- Al3Sc (Pm-3m), I trapped at a vacancy of Sc: r2SCAN (remark: not checked against measurements; the small cell strains the interstitial, raising its energy) log₁₀(N_vac/N_host) for a trapped I fraction of 0.5 at T = 100 °C -34.0, log₁₀(N_vac/N_host) for a trapped I fraction of 0.5 at T = 400 °C -19.3, log₁₀(N_vac/N_host) for a trapped I fraction of 0.5 at T = 800 °C -12.5